Calculated properties

| compound | symmetry | case | functional | 3D percolation barrier for vacancy-mediated Ca migration [eV] |
|---|---|---|---|---|
| CaLu₂O₄ | Fd3̄m | ion: Ca, by: vacancy, directions: 3 | PBEsol (on a learned potential's structures, which DFT didn't relax again where its forces were small, with any size correction from that potential's own relaxations) | 0.41 |
| Ca₃PBrCl₂ | P4/mmm | ion: Ca, by: vacancy, directions: 3 | PBEsol (on a learned potential's structures, which DFT didn't relax again where its forces were small, with any size correction from that potential's own relaxations) | 1.09 |
| Ca₂P₂Se₆ | P2₁/c | - | r2SCAN (on a learned potential's structures, which DFT didn't relax again where its forces were small, with any size correction from that potential's own relaxations) | 1.67 |